Computed values

ωB97M-V//ωB97X-D3(BJ) run on gas-phase dissociative electron attachment e⁻ + HfCl3(dmp) → HfCl3 + dmp⁻, dmp: 3-dimethylaminopropyl (remark: not checked against measurements) finished: thermochemical threshold Eth(0 K) = 4.18 eV